First-principles data

W(110) (clean surface), full inhibitor layer of (tert-butyl)(dimethylamino)dimethylsilane (bound by SiMe2(tBu)(NMe2) → SiC8H20N* + ½ H2), 1.48 nm² cell, 2.0 molecules per nm² by optB88-vdW//r2SCAN+rVV10 (remark: r2SCAN+rVV10 missed its lab check on layers' densities and losses; its electronic state is in doubt) -> mean ΔEr per molecule -1.26 eV
amorphous HfO2 with 6.7 OH per nm², ZrCl4 adsorbed on a full inhibitor layer of butanethiol (bound by BuSH + OH* → C4H9S* + H2O; 3.3 per nm²), 1.19 nm² cell by transition-state theory on rev-vdW-DF2//r2SCAN+rVV10 (remark: not checked against measurements; one patch of a glass that a learned potential made; with estimated vibrations) -> molecular desorption activation energy from the local Arrhenius slope at 250 °C 1.29 eV, base-10 logarithm of the rate constant for desorption of the intact molecule in s⁻¹ at 150 °C 3.7, base-10 logarithm of the rate constant for desorption of the intact molecule in s⁻¹ at 250 °C 6.6, base-10 logarithm of the rate constant for desorption of the intact molecule in s⁻¹ at 350 °C 8.6